Simulation summary

bare α-Al2O3(0001), surface Al atom (bonded to 3 O, and to C of the adsorbate; 0.6 Å above the adsorbate-free surface's top heavy atom; one of 2 alike) beside reacted AlMe3 (split into CH3Al (on O) and 2 × CH3 (on Al)), coverage 0.73 per nm²; HSE06 ΔSCF on r2SCAN+rVV10 geometries (remark: its lab check passed, but had no case like this; its calibration, in a metal, may not carry over; other products may be lower); Al 2p3/2 core-electron binding energy (CEBE) from the adsorbate-free substrate's vacuum level on a scale anchored to one measured line 77.49 eV
(10-10)-oriented AlN whose outermost Al atoms each carry one NH2 and whose outermost N atoms each carry one H, Al atom (in C4H10AlO; bonded to O and C, and to 2 N of the surface) of the adsorbed product of the step N-H* + AlMe2(OiPr) → N-AlMe(OiPr)* + CH4, adsorption density 1.08 nm⁻²; HSE06 ΔSCF on r2SCAN+rVV10 geometries (remark: its lab check passed, but had no case like this; its calibration, in a metal, may not carry over; the product may have lower forms); Al 2p3/2 core-electron binding energy (CEBE) from the adsorbate-free substrate's vacuum level on a scale anchored to one measured line 77.53 eV
bare NiAl(110), surface Al atom (bonded to 6 Ni and 2 Al, and to F of the adsorbate; 0.2 Å above the adsorbate-free surface's top heavy atom; one of 2 alike) beside intact adsorbed TiF4, coverage 1.08 per nm²; r2SCAN ΔSCF on r2SCAN+rVV10 geometries (remark: its lab check passed, but had no case like this; its calibration, in a metal, may not carry over); Al 2p3/2 binding energy (referenced to the Fermi level, calibrated to one measured line) 73.00 eV
non-crystalline SiO2 carrying 4.1 OH per nm² of surface, Al atom (bonded to 3 C, and to O of the surface) of intact adsorbed AlMe3, adsorption density 0.69 nm⁻²; r2SCAN ΔSCF on r2SCAN+rVV10 geometries (remark: its lab check passed, but had no case like this; one small patch, and a learned potential made the glass; the surface is metastable, as it has a lower form; its calibration, in a metal, may not carry over; at best metastable, as a reacted form is lower); Al 2p3/2 core-electron binding energy (CEBE) from the adsorbate-free substrate's vacuum level on a scale anchored to one measured line 77.70 eV
gaseous tris(acetylacetonato)aluminium (Al(acac)3), Al atom (bonded to 6 O), isolated gas-phase molecule; RPBE ΔSCF on r2SCAN+rVV10 geometries (remark: its lab check passed, but lacked some of these elements; its calibration, in a metal, may not carry over); Al 2p3/2 core-electron binding energy (CEBE) relative to vacuum after calibration to a single measured line 79.08 eV
pristine RuAl(110), surface Al atom (bonded to 6 Ru and 3 Al, and to 2 C of the adsorbate; 0.3 Å below the adsorbate-free surface's top heavy atom) beside reacted HfCp(NMe2)3 (split into C11H22HfN3 (on Al and Ru) and H (on Ru)), adsorption density 1.00 nm⁻²; r2SCAN ΔSCF on r2SCAN+rVV10 geometries (remark: its lab check passed, but had no case like this; its calibration, in a metal, may not carry over; other products may be lower); Al 2p3/2 binding energy (referenced to the Fermi level, calibrated to one measured line) 71.94 eV
bare (111)-oriented aluminum surface, surface Al atom (bonded to 9 Al, and to Mo of the adsorbate; 0.1 Å above the adsorbate-free surface's top heavy atom; one of 3 alike) beside the adsorbed product of the step Mo(CO)6 → Mo(CO)5* + CO*, adsorption density 0.91 nm⁻²; RPBE ΔSCF on r2SCAN+rVV10 geometries (remark: its lab check passed, but had no case like this; the product may have lower forms); Al 2p3/2 binding energy (referenced to the Fermi level, calibrated to one measured line) 72.79 eV; aluminum 2p3/2 core-electron binding energy shift (ΔCEBE) from the same level in the substrate 0.15 eV